Simulation summary

1. coincidence interface of Ru(0001) with β-Si3N4(0001), 25:3 supercell match, relative rotation 30°, with the strain (2.6% and 2.6%) applied to Si₃N₄: RPBE (remark: the same calculation in r2SCAN missed its lab check; an idealized interface) W_adh 1.97 J m-2
2. gaseous InMe3(C2H4), name: (ethylene)trimethylindium: ωB97M-V//ωB97X-D3(BJ) (remark: not checked against measurements) IE_v 8.76 eV, adiabatic IP 7.73 eV, adiabatic electron affinity (EA_a) 0.32 eV, vertical electron detachment energy of the anion 1.69 eV
3. amorphous Si₃N₄ with surface densities of 4.3 NH₂ and 4.3 NH per nm², BCl3 adsorbed, lateral cell area: 1.16 nm²: r2SCAN+rVV10 (remark: includes a surface proton's move; one patch of a glass that a learned potential made; the slab has a lower form) shortest adsorbate–surface B–N distance (B of the adsorbate, N of the surface) 1.46 Å, shortest adsorbate–surface Cl–H distance (Cl of the adsorbate, H of the surface) 2.21 Å, percentage elongation of the most stretched B-Cl bond of the adsorbate 12 %, sum of the Bader net atomic charges over the adsorbed molecule -0.08 e
4. amorphous InGaZnO4, O atom (bonded to 2 In, 1 Ga and 1 Zn; 3.81 Å from the defect) at interstitial H (charge +1; as a hydroxyl; nearest metals Zn at 2.2 Å, Zn at 2.4 Å, In at 2.5 Å, Ga at 2.7 Å and Ga at 2.8 Å): r²SCAN (remark: not checked against measurements; a learned potential made the glass; without the cell's charged background, about 0.2 eV higher per unit of positive charge; with the core hole its sign may differ) initial-state oxygen 1s core-electron binding energy minus its mean value in the film without defects 1.07 eV, initial-state O 1s core-level shift (CLS) from the same atom's binding energy in the pristine structure 0.47 eV